r2SCAN ΔSCF run on a-HfO₂ with Pt(111) top and bottom electrodes, Pt atom (bonded to 9 Pt at 2.69 to 2.92 Å and 2 Hf at 2.98 to 3.46 Å; in the electrode's outer plane) in a stack (remark: atoms' shifts narrowly missed their lab check; one small model of the interface; the stack has a lower, rebuilt form) finished: E_B(Pt 4f) − mean E_B(Pt 4f, electrode interior) = -0.11 eV